the gas-phase protolysis Ti(CH3CH(CH3)O)4 + HCOOH → Ti(CH3CH(CH3)O)3(HCOO) + CH3CH(CH3)OH by ωB97M-V//ωB97X-D3(BJ) → quantum tunnelling correction factor at 100 °C from the Eckart model for the highest transition state 1, quantum tunnelling correction factor at 200 °C from the Eckart model for the highest transition state 1, quantum tunnelling correction factor at 300 °C from the Eckart model for the highest transition state 1, quantum tunnelling correction factor at 400 °C from the Eckart model for the highest transition state 1
Si(001) 2×1 surface with the first layer replaced by Ge, without co-adsorbates, reaction SiHCl* → SiH* + Cl* (decomposition of an adsorbed fragment; the group's Cl moves to a surface Ge atom that is three or more bonds from its site) bridging neighbouring atoms of two dimers in one row (Ge and Ge), surface supercell of 2.36 nm² by r2SCAN+rVV10 (remark: this method missed its lab check on barriers; the reference surface relaxed to a lower form) → activation barrier 1.02 eV
reaction Ti(N(CH3)2)3(Cp)* → Ti(N(CH3)2)3* + (Cp)* on Si-terminated C54-TiSi2(111) precovered with 2.8 (Cp) per nm², A = 1.82 nm² by RPBE//rev-vdW-DF2 (remark: it binds differently on the clean surface) → change in transition-state energy from the clean surface, with both energies relative to the gas 2.78 eV
amorphous phase of CaMgSi2O6, reaction Ca-O + NH3 → Ca-NH2 + H-O of one molecule with one Ca-O bond, representative site with a 2.36 Å Ca–O bond, target Ca bound to 6 O, leaving O bound to 1 Si, 1 Mg and 1 Ca inclined at 104° and 129° to the bond by r2SCAN+rVV10 (remark: a learned potential made the glass; other bonds change too) → zero-point vibrational energy correction for the pre-reactive complex with respect to the separated molecule and glass 0.15 eV
4H-carborundum, vanadium-on-Si substitution neighboring a B-on-Si substitution, lowest-energy configuration for each charge state by DFT-r2SCAN (remark: the pair may not be bound; not checked against measurements) → lowest principal value of the force dipole tensor at defect charge q = -2, Fermi level at the top of the valence band (positive when it dilates the crystal) -1.7 eV, intermediate principal value of the elastic dipole tensor (positive = expansive) for charge state -2, Fermi level at the VBM -1.6 eV, largest eigenvalue of the defect force-dipole tensor at charge -2, with the Fermi level at the valence band edge (positive when the defect expands the lattice) 2.7 eV
Mn-doped Ru(0001)/bcc Ta(110) coincidence interface, 0.76 nm² of interface per solute atom, supercell with 6:5 surface cells, rotation angle 19.5°, in-plane strains in Ta of 0.2% and -1.8% by DFT-r2SCAN (remark: this method missed its lab check; an idealized interface, with no sites tried inside the Ta; the conductor would break within itself first) → Rice-Wang change in work of separation per solute atom, solute on the Ta fracture surface (negative if embrittling) 0.19 eV, ΔW_sep (solute on the Ta fracture surface) 0.04 J/m2
gaseous NHtBu, name: tert-butylaminyl radical by G0W0@ωB97X-D3(BJ)//ωB97X-D3(BJ) (remark: not checked against measurements) → binding energy of occupied level 1, counted from the highest, with levels of like energy grouped 10.2 eV, binding energy of occupied level 2, counted from the highest, with levels of like energy grouped 10.8 eV, binding energy of occupied level 3, counted from the highest, with levels of like energy grouped 12.3 eV, binding energy of occupied level 4, counted from the highest, with levels of like energy grouped 12.7 eV, binding energy of occupied level 5, counted from the highest, with levels of like energy grouped 13.2 eV, binding energy of occupied level 6, counted from the highest, with levels of like energy grouped 13.4 eV
amorphous ternary oxide containing indium and zinc in a mole ratio of 5 to 1, In atom (bonded to 5 O at 2.05 to 2.21 Å), no defects, quench #5 by HSE06 on r2SCAN geometries (remark: such values missed their lab check, which had only other elements; a learned potential made the glass) → indium-115 quadrupolar coupling C_Q -75 MHz
bare α-Al2O3(0001), Cl atom (bonded to Sn; one of 2 alike) of intact adsorbed SnCl4, coverage 0.73 per nm² by r2SCAN on r2SCAN+rVV10 geometries (remark: partly dissociated, with a bond stretched by over 18%; at best metastable, as a reacted form is lower) → atoms-in-molecules (AIM) charge on Cl in the ground state -0.56 e, final-state Bader charge of Cl, including the core-hole charge 0.09 e, adsorbate's uptake of Bader electrons in response to core ionisation (overstates the charge transfer) 0.19, highest minus lowest initial-state Cl 2p3/2 core-level shift (CLS) among like atoms 0.16 eV
NiAl (space group Pm-3m), Zr migration by the vacancy mechanism, starting from Zr on Ni's site and a vacancy of Ni, whose lowest pair has Zr moved to Al's site by PBEsol on r2SCAN geometries (remark: not checked against measurements; the host rearranges differently round the pair and the lone vacancy) → solute–vacancy binding energy (positive = attractive) 0.29 eV
amorphous mixed oxide of indium, gallium and zinc in the atomic proportions 2:3:1, In atom (bonded to 5 O; to 6 O without the defect; 2.46 Å from the defect) at an O vacancy (charge +2; the missing O was bonded to 2 In and 2 Ga; nearest metals Ga at 2.4 Å, In at 2.5 Å, Ga at 2.6 Å, In at 2.9 Å and In at 3.6 Å) by DFT-r2SCAN (remark: not checked against measurements; a learned potential made the glass; without the cell's charged background, about 0.2 eV higher per unit of positive charge; with the core hole its sign may differ) → initial-state indium 1s core-electron binding energy minus its mean value in the film without defects 0.47 eV, initial-state In 1s core-level shift (CLS) from the same atom's binding energy in the pristine structure 0.66 eV
amorphous ternary oxide containing indium and gallium in a mole ratio of 1 to 2, Ga atom (bonded to 6 O; 3.73 Å from the defect) at an O vacancy holding one H (charge +1; as H on metal; the missing O was bonded to 2 In and 1 Ga; nearest metals Ga at 1.9 Å, In at 2.7 Å, Ga at 3.0 Å, Ga at 3.2 Å and In at 3.2 Å) by DFT-r2SCAN (remark: such values missed their lab check; a learned potential made the glass) → ⁷¹Ga quadrupole coupling constant (C_Q) 15.3 MHz, asymmetry ηQ of the quadrupole coupling tensor 0.19
Cu (space group Fm-3m), cleavage through a sheet of Hf on Cu sites in the (100) plane, 3.92 Hf per nm² or 1 per 4 primitive cells of the plane, neutral cell, cut between atomic planes 1.79 Å apart by r2SCAN+rVV10 on r2SCAN geometries (remark: not checked against measurements) → relaxed cleavage energy (sum over both faces) 4.00 J/m2
polar o-ZrO2 with 6.25% of the cations replaced by Sn, (001) film with εxx = εyy = 0% in the film plane, one Zr30Sn2O64 SQS supercell, homogeneous reversal via space group Pbcm, O atoms traversing the cation planes by DFT-PBEsol (remark: the same calculation in r2SCAN+rVV10 missed its lab check; real films switch at far lower fields) → forward intrinsic coercive field (maximum-slope estimate from the switching path) 14.1 MV/cm, backward intrinsic coercive field (maximum-slope estimate from the switching path) 14.1 MV/cm
amorphous ternary oxide containing gallium and zinc in a mole ratio of 5 to 1, Ga atom (bonded to 5 O; 2.56 Å from the defect) at interstitial H (charge +1; as a hydroxyl; nearest metals Ga at 2.4 Å, Zn at 2.5 Å, Zn at 2.5 Å, Ga at 2.6 Å and Ga at 2.8 Å) by LAK on r2SCAN geometries (remark: such values missed their lab check; a learned potential made the glass) → ⁷¹Ga quadrupole coupling constant (C_Q) -7.5 MHz
Si(100)-(2×1), with one H on each dimer atom, after adding 5.1 HCl per nm², one impact of a neutral 25 eV Ar atom, normal incidence at 0 K, aimed 0.1 Å off the highest Si, the path missing an Cl 1.1 Å above the top by 1.65 Å and a top-level Si by 0.10 Å by r2SCAN molecular dynamics (remark: not checked against measurements; one trajectory, not a mean) → E_kin(reflected Ar) 1.84 eV, E_f/Ei of the scattered Ar 7.4 %, Ar reflection angle (from the surface normal) 23 deg, scattering angle of reflected Ar relative to the incident direction 157 deg, kinetic energy of the SiCl2 ejected from the front 1.11 eV, exit angle of the SiCl2 ejected from the front (from the normal) 30 degrees
the aqueous cleavage of the Zn-O bond of Zn(OH)(H2O)2-OGa(OH)2(H2O) (a cluster model of an oxide of In, Ga, Zn or Sn, such as IGZO or ITO) by HCl, 3 further explicit waters, etchant at 1 mol/L, its parts already together, a path on which the metal first binds the new group by B3LYP-D4/C-PCM (remark: this method missed its lab check; the metal has fewer neighbors than in many solids, so may react far more easily than its film; the metal may hold too few waters; ωB97M-V's barriers on metals are below measured ones; forms with a further bridge, which can be much lower, were left out) → free energy rise between the two structures that determine the ωB97M-V barrier (25 °C) 17.1 kJ mol⁻¹
amorphous ternary oxide containing indium and zinc in a mole ratio of 1 to 2, H atom (of a hydroxyl; nearest O at 1.003 and 1.65 Å; its O has Zn at 2.02 Å (which has 4 O), In at 2.15 Å (6 O), In at 2.26 Å (6 O)) at interstitial H (charge +1; as a hydroxyl; nearest metals Zn at 2.2 Å, Zn at 2.5 Å, In at 2.6 Å, In at 2.6 Å and In at 2.8 Å) by HSE06 on r2SCAN geometries (remark: such values missed their lab check, which had only other elements; a learned potential made the glass) → ²H quadrupole coupling C_Q (eQV_zz/h) 0.186 MHz, asymmetry ηQ of the quadrupole coupling tensor 0.06
amorphous Ga-Zn oxide (Ga:Zn = 1:2), Zn atom (bonded to 4 O; 2.95 Å from the defect) at interstitial H (charge -1; as a hydroxyl; nearest metals Zn at 2.4 Å, Zn at 2.4 Å, Zn at 2.7 Å, Zn at 2.9 Å and Ga at 3.3 Å) by DFT-r2SCAN (remark: not checked against measurements; a learned potential made the glass; metals trap two of the electrons, and in HSE06 such forms are almost never as stable as charge +1; includes a lasting rearrangement of the glass; without the cell's charged background, about 0.2 eV higher per unit of positive charge; with the core hole its sign may differ) → initial-state zinc 1s core-electron binding energy minus its mean value in the film without defects 0.08 eV, initial-state Zn 1s core-level shift (CLS) from the same atom's binding energy in the pristine structure 0.04 eV
gaseous Al(allyl)2, name: bis(allyl)aluminium by binary-encounter-Bethe (BEB) theory on G0W0 levels//ωB97X-D3(BJ) (remark: not checked against measurements) → total EI cross section (50 eV) 19.8 Å², total EI cross section (70 eV) 20.3 Å², total EI cross section (100 eV) 19.3 Å², total EI cross section (200 eV) 14.8 Å², total EI cross section (500 eV) 8.43 Å², total EI cross section (1000 eV) 5.05 Å²
bare Nb(110) substrate, ordered monolayer of the amine C4H11N (R-NH2 → RNH2*, R = butyl), molecules packed at 5.21 per nm², 2 to a cell by BEEF-vdW on rev-vdW-DF2 geometries (remark: not checked against measurements) → grafting energy per molecule from the vapour onto the ungrafted surface (favourable when negative) -0.76 eV, WF of the uncoated surface 4.69 eV
aqueous cleavage of the Ti-N bond of Ti(OH)3-NHTi(OH)3 (a cluster model of the oxidised surface of a nitride of Ti) by two HF, extra explicit H2O: 3, etchant: 1 mol/L, preassociated, pathway: metal binds incoming ligand first by PBE0-D3(BJ)/SMD//B3LYP-D4 (remark: this method missed its lab check; the change with temperature is unreliable; the metal has fewer neighbors than in many solids, so may react far more easily than its film; the metal may hold too few waters; ωB97M-V's barriers on metals are below measured ones; forms with a further bridge, which can be much lower, were left out) → log10 of the Eyring rate constant per bond (s⁻¹) at 80 °C and 1 M preassociated etchant 7.9
amorphous In-Ga-Zn oxide (In:Ga:Zn = 2:1:2), In atom (with a share of the trapped electrons; neighbours O at 2.17, 2.21, 2.28, 2.29 and 2.33 Å; nearest metal In at 2.84 Å; 3.04 Å from the defect) at interstitial H (charge -1; as a hydroxyl; nearest metals Zn at 2.5 Å, In at 2.7 Å, In at 2.8 Å, In at 3.0 Å and Zn at 3.1 Å) by LAK on r2SCAN geometries (remark: such values missed their lab check, which had only other elements; a learned potential made the glass; metals trap two of the electrons, and in HSE06 such forms are almost never as stable as charge +1; includes a lasting rearrangement of the glass) → indium-115 quadrupolar coupling C_Q -109 MHz, asymmetry ηQ of the quadrupole coupling tensor 0.42
intermetallic Mg3Pt (space group P63cm), DFT-r2SCAN optimised crystal structure by DFT-r2SCAN → specific Sharvin conductance, (0001) plane 0.524 ×10¹⁵ S/m², specific Sharvin conductance, (10-10) plane 0.498 ×10¹⁵ S/m², specific Sharvin conductance, (11-20) plane 0.509 ×10¹⁵ S/m², specific Sharvin conductance, (10-11) plane 0.537 ×10¹⁵ S/m²
bare θ-TaN(0001), ending in Ta, ordered monolayer of the thiol C8H18S (R-SH → RS* + ½ H2, R = octyl), molecules packed at 5.38 per nm², 2 to a cell by rev-vdW-DF2 (remark: not checked against measurements; the uncoated surface has a lower, rebuilt form) → grafting energy per molecule from the vapour onto the ungrafted surface (favourable when negative) -3.29 eV, ΔE_rxn per unit area (vs uncoated surface + gas, negative if exothermic) -17.7 eV/nm²
gas-phase exchange reaction between SiH[N(CH3)2]3 and Si2H6 to form SiH2[N(CH3)2]2 + CH3N(CH3)SiH2SiH3 by r2SCAN-D4//ωB97X-D3(BJ) (remark: not checked against measurements) → heat of reaction ΔH at 298 K 32.4 kJ mol⁻¹
AlCl adsorbed on Al/Cu-terminated η2-CuAl(001) (axes b < c < a) by rev-vdW-DF2 (remark: this method missed its lab check) → adsorption energy ΔE_ads (exothermic negative) -1.90 eV, formation energy w.r.t. Al(s) + HCl(g) + H2(g) -1.51 eV
clean anatase TiO2(101), C atom (bonded to H and 2 C; one of 5 alike) of intact adsorbed aniline, coverage 0.86 × 10¹⁴ cm⁻² by r2SCAN ΔSCF on r2SCAN+rVV10 geometries → C 1s binding energy (referenced to the vacuum level of the adsorbate-free surface, calibrated to one measured line) 290.02 eV
bare Ge(100) in the p(2×2) buckled-dimer reconstruction, N atom (in C6H18HfN3; bonded to 2 C, and to Ge of the surface) of the adsorbed product of the step Hf(NMe2)3* → Hf(NMe2)2* + NMe2* (earlier: Hf(NMe2)4 dissociates at its bond to NMe2), coverage 0.78 × 10¹⁴ cm⁻² by r2SCAN ΔSCF on r2SCAN+rVV10 geometries (remark: not checked against measurements; the product may have lower forms) → N 1s XPS chemical shift vs. N bonded to 2 C and one Hf in gaseous tetrakis(dimethylamido)hafnium 0.18 eV, N 1s BE shift due to initial-state effects, relative to N with bonds to 2 C and Hf in Hf(NMe2)4 vapor 2.11 eV, part of the N 1s core-level shift arising from screening of the core hole, referenced to N bonded to 2 C and Hf in tetrakis(dimethylamino)hafnium vapor -1.93 eV
OsSi (space group Pm-3m), free-standing 0.62 nm thick (110) film, 3 atomic layers by RPBE on rescaled r2SCAN geometries (remark: this method missed its lab check on elements' work functions) → work function 4.89 eV
monoclinic ZrO2 (space group P21/c), Ti on Zr's site next to Y on Zr's site, charge 0, spin 1/2, about C1 symmetry, nucleus: Ti with 6 O at 1.85 to 2.14 Å, part of the defect, 2.85 Å from the atom with the most spin by r2SCAN on HSE06 geometries (remark: not checked against measurements; a lower, rearranged state exists) → nuclear quadrupole coupling constant CQ of ⁴⁷Ti -14.2 MHz
In(CH3)2I + HI → In(CH3)I2 + CH4 (gas-phase protonolysis) by transition-state theory with Eckart tunneling on ωB97M-V//ωB97X-D3(BJ) (remark: this method missed its lab check on rates) → log10 per-collision reaction probability (HPL, 100 °C) -9.3, log10 per-collision reaction probability (HPL, 200 °C) -8.2, log10 per-collision reaction probability (HPL, 300 °C) -7.4, log10 per-collision reaction probability (HPL, 400 °C) -6.8